{"formula": "Na₃AuO₂", "sg": "P4₂/mnm, No. 136", "xc": "HSE06 hybrid DFT", "formation energy from the elements [eV per atom]": -1.1}
{"formula": "LiZnCdGaSe4", "sg": "I-4", "xc": "MACE-MPA-0 (machine-learned potential)", "formation energy from the elements [eV per atom]": -0.8}
{"formula": "TiGa₂F₈", "sg": "C2/m, No. 12", "xc": "r2SCAN+SOC", "remark": "doubtful: it includes the strain energy of another functional's geometry", "formation energy from the elements [eV per atom]": -3.0}
{"formula": "LuCuO₃", "sg": "R-3c, No. 167", "xc": "r2SCAN meta-GGA", "formation energy from the elements [eV per atom]": -2.2}
{"formula": "PbHf₃O₇", "sg": "P2₁/m, No. 11", "xc": "LAK", "remark": "doubtful: it includes the strain energy of another functional's geometry", "formation energy from the elements [eV per atom]": -3.5}
{"formula": "Hf2Au8Zn", "sg": "Immm", "xc": "N12", "remark": "doubtful: it includes the strain energy of another functional's geometry", "formation energy from the elements [eV per atom]": -0.3}
{"formula": "Ca₂In₂S₅", "sg": "P-3m1, No. 164", "xc": "PET-OMAD-S+D3(BJ) (machine-learned potential)", "formation energy from the elements [eV per atom]": -1.4}
{"formula": "MgAgCuIn", "sg": "F-43m, No. 216", "xc": "HSE06 hybrid DFT", "remark": "doubtful: it includes the strain energy of another functional's geometry", "formation energy from the elements [eV per atom]": -0.1}
{"formula": "HfFe₅B₂", "sg": "Immm, No. 71", "xc": "DFT-LDA", "remark": "doubtful: it includes the strain energy of another functional's geometry", "formation energy from the elements [eV per atom]": -0.4}
{"formula": "Sc₃Au₂AlZn₃", "sg": "Cm, No. 8", "xc": "r2SCAN+SOC", "formation energy from the elements [eV per atom]": -0.6}
{"formula": "CrIr₅", "sg": "Cmmm, No. 65", "xc": "GGA-PBEsol", "formation energy from the elements [eV per atom]": -0.1}
{"formula": "Mo₃RuGe₄", "sg": "R3, No. 146", "xc": "r2SCAN meta-GGA", "formation energy from the elements [eV per atom]": -0.1}
{"formula": "Sr2Ca6Ir", "sg": "Fm-3m", "xc": "SG4", "remark": "doubtful: it includes the strain energy of another functional's geometry", "formation energy from the elements [eV per atom]": -0.1}
{"formula": "ordered Al₀.₇₅Ga₀.₂₅As", "sg": "P-43m, No. 215", "xc": "DFT-LDA", "formation energy from the elements [eV per atom]": -0.4}
{"formula": "CaGa₃Al", "sg": "I4mm, No. 107", "xc": "r2SCAN meta-GGA", "formation energy from the elements [eV per atom]": -0.4}
{"formula": "Ca₂Ni", "sg": "Cmcm, No. 63", "xc": "r2SCAN meta-GGA", "formation energy from the elements [eV per atom]": 0.0}